Simulation summary

Task: estimate the HSE result for the Mg_i defect in Mg2 Mo3 O8 (P6_3mc) (remark: further charges may be stable).
Answer: (+2/+1) charge transition level above the VBM 1.20 eV and (+2/+1) charge transition level below the CBM 0.70 eV

Task: estimate the r²SCAN result for the V_Sr^{0} defect in Ba7 O24 Sr1 Ti8 (I4mm) (Sr-rich conditions).
Answer: formation energy 9.5 eV